DFT results

compound	space group	system	method	remark	surface energy [J/m²]	lab value
Au (111)	Fm3̄m	11.8 Å thick film	GGA-PBE	-	0.68	Au (Fm-3m): mean surface energy 1.39 J/m² (at melting point)
Mn1 O3 Se1 (100)	Pnma	9.0 Å thick film	DFT-LDA	not the ground state; doubtful: it includes the strain energy of another functional's geometry	0.71	-
hafnium tungsten oxide (HfWO₄)	Cmmm	(010) slab, 13.9 Å thick film	GGA-PBEsol	-	0.95	-
RbLi2H3	P-3m1	(11-20) surface, 6.7 Å film	GGA-PBE	doubtful: the cells may differ in a second way, such as a distortion that only some of them made, so their differences needn't come from the stated change	-0.17	-
wurtzite CdTe (101̄0)	P6₃mc	16.2 Å thick film	r²SCAN	doubtful: it includes the strain energy of another functional's geometry	0.25	-
tungsten ruthenium nitride (WRuN)	P4/nmm	(100) slab, 5.6 Å thick film	GGA-PBEsol	-	2.60	-
zinc tin nitride (ZnSnN₂)	P3m1	(112̄0) slab, 6.8 Å thick film	PET-OMat-S (machine-learned potential)	-	1.15	-
Bi1 S1 Sb1 Te2 (010)	Cm	6.3 Å thick film	PET-OMAD-S (machine-learned potential)	-	0.41	-